First-principles data

Q: What does r²SCAN give for hexagonal LaRh3Si2 in P6/mmm?
A: The colour CIELAB (L*) is 81, the colour CIELAB (a*) is -5, the colour CIELAB (b*) is 15 and the colour CIELAB (C*) is 16.

Q: What does r²SCAN give for cubic Co5GaS8 in F-43m?
A: The gap slope with pressure is -15.3 meV/GPa, the calculated gap slope with log volume is 1.77 eV, the calculated least direct gap slope with log volume is 0.79 eV, the log moment slope with log volume is 0.99 and the hydrostatic bulk modulus is 116 GPa.

Task: estimate the r²SCAN result for cubic Y4Co7Si6 in Im-3m.
Answer: unscreened plasma energy of free electrons 2.34 eV, lowest plasmon 17.27 eV, plasmonic quality −ε1/ε2 at 633 nm 0.03, sunlight absorbed by an opaque piece 47 %, daylight through a 10 nm film 23 % and mean interband ε2 from 800 to 2500 nm 26

Q: What does r²SCAN+rVV10 shifted to the HSE06 gap give for monoclinic SnGe2Se3 in P2_1/m?
A: The refractive index at long wavelengths is 4.01, the electronic permittivity is 16.1, the refractive index at 589 nm is 4.16, the birefringence at long wavelengths is 0.965, the birefringence at 589 nm is 1.067 and the onset of direct absorption at 1 per μm is 0.57 eV.

Q: What does r²SCAN give for orthorhombic MgRh2P in Pnma?
A: The nearest neighbours (Rh–P) is 2.32 Å and the nearest neighbours (Mg–P) is 2.57 Å.

Task: estimate the HSE result for tetragonal Cu2MgGeSe4 in I-42m.
Answer: calculated least direct gap 1.22 eV and calculated band gap with spin-orbit coupling 1.18 eV

Task: estimate the r²SCAN+rVV10 result for triclinic C19H14N2O3 in P-1.
Answer: hole mass (at 2° from [110]) 7.0 m_e and hole mass (at 21° from a) 13 m_e

Q: What does r²SCAN give for monoclinic La3Ni4Cu2 in C2/m?
A: The resistivity times mean free path along worst axis is 24.5 ×10⁻¹⁶ Ω m².

Task: estimate the HSE result for triclinic RbAg2FeF8 in P-1.
Answer: sizes of the largest moments within atomic spheres (Fe) 4.09 μB, sizes of the largest moments within atomic spheres (Ag) 0.57 μB and sizes of the largest moments within atomic spheres (F) 0.17 μB

Q: What does r²SCAN give for Sc2MnGeSi in C2/m?
A: The log moment slope with log volume is 1.04 and the hydrostatic bulk modulus is 97.3 GPa.

Q: What does r²SCAN give for orthorhombic Sr3Ag3Au2 in Cmcm?
A: The elastic constant (C11) is 65.9 GPa, the elastic constant (C12) is 26.3 GPa, the elastic constant (C13) is 36.3 GPa, the elastic constant (C22) is 55.5 GPa, the elastic constant (C23) is 22.8 GPa and the elastic constant (C33) is 54.9 GPa.

Task: estimate the r²SCAN result for tetragonal NbRhAuZn in P4mm.
Answer: interband ε2 (3 eV) 14 and interband ε2 (5 eV) 9.1

Task: estimate the r²SCAN result for tetragonal Ni2B (dinickel boride) in I4/mcm.
Answer: states at the Fermi level 0.57 per eV per atom

Q: What does r²SCAN shifted to the HSE06 gap give for monoclinic GeTa2O6 in Cc?
A: The refractive index at long wavelengths is 2.24, the electronic permittivity is 5.02, the refractive index at 589 nm is 2.33, the birefringence at long wavelengths is 0.095, the birefringence at 589 nm is 0.120 and the Abbe number is 18.

Task: estimate the r²SCAN result for triclinic Cu2InRuO6 in P-1.
Answer: elastic constant (C11) 232 GPa, elastic constant (C12) 72.3 GPa, elastic constant (C13) 110 GPa, elastic constant (C22) 156 GPa, elastic constant (C23) 101 GPa and elastic constant (C33) 322 GPa

Q: What does r²SCAN+rVV10 give for monoclinic Ni2FeTe3 in P2_1/m?
A: The resistivity times mean free path along worst axis is 50.9 ×10⁻¹⁶ Ω m² and the spin polarisation of current is 54 %.

Q: What does r²SCAN+U give for Tl2CrSnF6 in Pmmn?
A: The energy above hull is 123 meV/atom, the density is 6.20 g/cm³ and the formation energy with spin-orbit coupling is -2.232 eV/atom.

Task: estimate the r²SCAN+U+rVV10 shifted to the HSE06 gap result for Cs2WI2Cl4 in I4/mmm.
Answer: calculated onset above band gap 1.92 eV, onset of direct absorption at 10 per μm 3.45 eV, direct absorption at 589 nm 0.20 per μm and efficiency of an ideal solar cell 0.5 μm thick by direct absorption 3.7 %

Q: What does r²SCAN give for Ag3CuS2 in P1?
A: The bulk modulus is 39 GPa.

Q: What does r²SCAN give for monoclinic La6Rh3Pd in P2_1/m?
A: The resistivity times mean free path along worst axis is 37.8 ×10⁻¹⁶ Ω m².

Q: What does r²SCAN+rVV10 give for KAuZrTe3 in P21/m?
A: The formation energy is -0.92 eV per atom.

Task: estimate the r²SCAN+rVV10 result for triclinic C6H16F6N2OTi in P-1.
Answer: electrons per atom (filled shells, C 2p) 3.0, band centre from the valence band top (filled shells, C 2p) -3.78 eV, electrons per atom (filled shells, O 2p) 5.0, band centre from the valence band top (filled shells, O 2p) -2.31 eV, electrons per atom (filled shells, F 2p) 5.6 and band centre from the valence band top (filled shells, F 2p) -1.90 eV

Q: What does r²SCAN give for tetragonal SrAuSi3 in I4mm?
A: The calculated band gap is 0.00 eV.
When SrAuSi3 (I4mm) is measured, the band gap is 0 eV (BaNiSn3 type, a metal, no gap).

Task: estimate the r²SCAN result for hexagonal Ba3Ca2(PO4)3F in P6_3/m.
Answer: electron density of states mass 0.53 m_e, effective density of conduction states at 300 K 9.7e+18 per cm³, distance to the next conduction band 0.96 eV, hole mass 8.0 m_e, hole density of states mass 12 m_e and effective density of valence states at 300 K 1.1e+21 per cm³